First-principles data

Ta2PdO6 in P-421m, #113 by DFT-LDA (remark: doubtful: it includes the strain energy of another functional's geometry) -> E − E(P42/mnm ordering) 21.01 meV atom⁻¹
Bi2MgO6 in Cmmm, #65 by SCAN (remark: doubtful: it includes the strain energy of another functional's geometry) -> E − E(P42/mnm ordering) 54.75 meV atom⁻¹
MgIr2O6 in Cmmm by DFT-LDA (remark: doubtful: it includes the strain energy of another functional's geometry) -> E − E(P42/mnm ordering) 29.72 meV atom⁻¹
VRu2O6 in P-421m, #113 by r2SCAN meta-GGA (remark: doubtful: the cells may differ in a second way, such as a distortion that only some of them made, so their differences needn't come from the stated change) -> E − E(P42/mnm ordering) -28.77 meV atom⁻¹
Ta2CuO6 in Cmmm, #65 by SevenNet-l3i5 (machine-learned potential) -> E − E(P42/mnm ordering) 34.66 meV atom⁻¹